SrPd₃Au₂ intermetallic (P6/mmm), neutral native palladium interstitial, 36-atom cell; LDA; DOS within ~0.4 eV of E_F: 0.628 states/eV per atom
ordered Ni₅Si₀.₅Ge₀.₅ (P1̄); r²SCAN-L; DOS within ~0.4 eV of E_F: 1.145 states/eV per atom; spin polarization near the Fermi level: -28.10 %; largest atomic spin magnetic moment: 0.312 μB
ordered Hf₀.₅Zr₀.₅Sb₀.₅As₀.₅ (P3̄m1); LDA; DOS within ~0.4 eV of E_F: 0.319 states/eV per atom
La2PtAl3 (R-3m); HSE06; DOS within ~0.4 eV of E_F: 0.471 states/eV per atom
MAX-phase GaTi₂C; HSEsol; DOS within ~0.4 eV of E_F: 0.270 states/eV per atom
IrPt₃ intermetallic (Pm3̄m), nickel substitutional on iridium, 1 in 8; r²SCAN; DOS within ~0.4 eV of E_F: 1.395 states/eV per atom
ordered Sr₁.₅Ca₀.₅YO₃ (Cm); HSE06; DOS within ~0.4 eV of E_F: 0.190 states/eV per atom; alloy formation enthalpy from the P3̄m1 parent compounds Ca₂YO₃ and Sr₂YO₃: 10.08 meV atom⁻¹
CaAgZn₄ intermetallic (F4̄3m), neutral zinc vacancy, 24-atom cell; HSE12s+SOC (remark: doubtful); DOS within ~0.4 eV of E_F: 0.298 states/eV per atom
cubic Laves phase Os₂Th; r²SCAN+D3(BJ); DOS within ~0.4 eV of E_F: 0.882 states/eV per atom
Sc₄Y₂Ge₃O₂ (I4/mmm), neutral yttrium vacancy, 33-atom cell; HSE06; DOS within ~0.4 eV of E_F: 0.308 states/eV per atom
Mo₈P₅ (molybdenum phosphide) (Pm); PBEsol; DOS within ~0.4 eV of E_F: 0.555 states/eV per atom
LaIrZn₁₁ intermetallic (P1̄), neutral zinc vacancy (next to 1 Ir, 1 La and 12 Zn), 26-atom cell; HSE12; DOS within ~0.4 eV of E_F: 0.286 states/eV per atom
Ba₂CuZn₇ intermetallic (P4̄m2), gallium substitutional on zinc (site 2 of 5), 14.3% Ga; LDA; DOS within ~0.4 eV of E_F: 0.566 states/eV per atom
ZrNb₂VN₄ (zirconium niobium vanadium nitride) (Pmm2), titanium substitutional on niobium (site 1 of 2), 1 in 8; r²SCAN; DOS within ~0.4 eV of E_F: 0.406 states/eV per atom
Ca₂Cr₃O₈ (calcium chromium oxide) (C2/m); BEEF-vdW; DOS within ~0.4 eV of E_F: 0.431 states/eV per atom; spin polarization near the Fermi level: 100 %; largest atomic spin magnetic moment: 2.128 μB
WRuIr₂O₈ (tungsten ruthenium iridium oxide) (Cmm2), neutral iridium vacancy (site 2 of 2), 24-atom cell; AM05; DOS within ~0.4 eV of E_F: 0.460 states/eV per atom